Calculated properties

## Ni2Al3 [No. 164], potassium diffusion via vacancies, at a Ni lattice site with a paired Ni vacancy, rich limits bounded by the pure elements or by spontaneously forming vacancies, no competing compounds included
r2SCAN results
remark: this method missed its lab check; an upper bound; diffusion in real samples may be far faster
diffusion activation energy at the equilibrium vacancy concentration under Ni-rich conditions: 2.76 eV
diffusion activation energy at the equilibrium vacancy concentration under Al-rich conditions: 1.16 eV